First-principles data

InGaZnO4 quenched into the amorphous state at 270 K ps⁻¹, O atom (bonded to 1 In, 1 Ga and 1 Zn; 2.52 Å from the defect) at interstitial H (charge -1; as H on metal; nearest metals In at 1.8 Å, Zn at 2.0 Å, Zn at 2.5 Å, Ga at 3.2 Å and Zn at 3.2 Å) by r²SCAN (remark: such values missed their lab check; a learned potential made the glass; usually not the lowest form at this charge; includes a lasting rearrangement of the glass) → nuclear quadrupole coupling constant C_Q of ¹⁷O 6.19 MHz, asymmetry parameter of the nuclear quadrupole interaction 0.14